Calculated properties

r2SCAN run on monoclinic BaTiAs2 in P21/m finished: computed E_g (direct) = 0.31 eV
HSE06 run on monoclinic In6As10O23 in Cm finished: computed E_g (direct) = 2.49 eV, computed E_g^SOC = 2.38 eV